Computed values

## monoclinic ScAl3N4(010) [wurtzite (11-20)] grown on cubic BaSnO3(110)
r2SCAN+rVV10 with HSE06 band edges results
valence band lineup (ScAl3N4 measured from BaSnO3): 1.52 eV
conduction band lineup (ScAl3N4 measured from BaSnO3): 3.97 eV

## hexagonal Mg(0001)/tetragonal AgInS2(101) interface, coincidence cell 4
r2SCAN+rVV10 results
shortest nearest-neighbour distance across the interface: 2.48 angstrom
interfacial dipole energy: -0.933 eV

## Ag(111)/CaZrO3(001) (orthorhombic perovskite structure) interface
r2SCAN+rVV10 results
remark: this method failed a lab check: a work of adhesion's change between two substrates
interfacial work of separation: 0.810 J m⁻²
work of adhesion (capped at twice the metal surface energy): 0.813 J m⁻²
contact angle θ: 110 °

## P63/mcm Zr5Al3C(10-10) on Pbam Bi2Al4O9(100)
r2SCAN+rVV10 results
shortest nearest-neighbour distance across the interface: 1.80 angstrom
interfacial dipole energy: 2.47 eV